Simulation summary

| Formula | System | Functional | Reciprocal of the direction-averaged inverse hole effective mass [m₀] | Maximum local spin moment [μ_B] |
|---|---|---|---|---|
| CrOBr | sheet, +3% biaxial strain in its plane | optB86b-vdW | 0.633 | 2.852 |